| crystal | space group | method | mean Bader effective charge Q_B of Pb [e] | mean Bader effective charge Q_B of C [e] | mean Bader effective charge Q_B of O [e] | mean Bader effective charge Q_B of N [e] | mean Bader effective charge Q_B of H [e] |
|---|---|---|---|---|---|---|---|
| C9H4N2O4Pb | P21/c, no. 14 | r2SCAN+rVV10 | 1.52 | 0.60 | -1.28 | -1.34 | 0.23 |